First-principles data

wurtzite GaN (P6₃mc, #186), nitrogen self-interstitial next to gallium-site silicon, charge +1, Cs symmetry, local vibrational mode: the 11th highest of 11, in a phonon gap / r2SCAN (remark: its lab check passed, but had no case like this) / change in harmonic vibrational frequency on ¹⁵N labelling of the ¹⁴N atom of the defect: -1.4 cm^-1 / isotopic shift Δν in the harmonic approximation (³⁰Si relative to ²⁸Si at the Si atom of the defect): -2.7 cm^-1